Computed values

Calculations on a defect pair of aluminum replacing gallium and lithium replacing gallium in β-gallium sesquioxide in C2/m, #12 (charge 0, spin 1, on the Ga site with 4 O at a mean 1.84 Å and the Ga site with 6 O at a mean 2.00 Å, about C1 symmetry, nucleus: Li with 4 O at 1.84 to 1.98 Å, part of the defect, 1.96 Å from the atom with the most spin) with DD-PBE0 on HSE06 geometries yield an isotropic hyperfine constant a(⁷Li) of -3.11 MHz, an axial component b of the ⁷Li hyperfine tensor (A∥ = A_iso + 2b) of -1.18 MHz, a ⁷Li quadrupole coupling constant (QCC) of 0.28 MHz and an atomic spin population (Voronoi partitioning) of -0.008 electrons.
Calculations on a defect pair of tin replacing silicon and interstitial lithium in α-quartz silicon(IV) oxide (charge 0, spin 1/2, about C1 symmetry, nucleus: Li with 4 O at 1.83 to 2.00 Å and 1 Si at 2.59 Å, part of the defect, 2.9 Å from the atom with the most spin) with DD-PBE0 on HSE06 geometries yield an isotropic hyperfine constant a(⁷Li) of 0.75 MHz, an axial component b of the ⁷Li hyperfine tensor (A∥ = A_iso + 2b) of 0.91 MHz, a ⁷Li quadrupole coupling constant (QCC) of -0.14 MHz and an atomic spin population (Voronoi partitioning) of 0.002 electrons.
With DD-PBE0 on HSE06 geometries, we obtain for a defect pair of lithium replacing gallium and oxygen replacing nitrogen in gallium mononitride (charge +1, spin 1, about C1 symmetry, nucleus: Li with 1 O at 1.91 Å and 3 N at 1.94 to 2.31 Å, part of the defect, 2.23 Å from the atom with the most spin) an isotropic hyperfine constant a(⁷Li) of -4.34 MHz, an axial component b of the ⁷Li hyperfine tensor (A∥ = A_iso + 2b) of -1.38 MHz, a ⁷Li quadrupole coupling constant (QCC) of 0.29 MHz and an atomic spin population (Voronoi partitioning) of 0.062 electrons.
Calculations on a defect pair of lithium replacing magnesium and nitrogen replacing oxygen in magnesium monoxide (charge +1, spin 1/2, about C1 symmetry, nucleus: Li with 1 N at 1.90 Å and 5 O at 1.92 to 2.30 Å, part of the defect, 1.9 Å from the atom with the most spin) with PBEsol on HSE06 geometries (remark: this charge is never the stable one) yield an isotropic hyperfine constant a(⁷Li) of -1.97 MHz, an axial component b of the ⁷Li hyperfine tensor (A∥ = A_iso + 2b) of 2.34 MHz, a ⁷Li quadrupole coupling constant (QCC) of 0.19 MHz and an atomic spin population (Voronoi partitioning) of -0.002 electrons.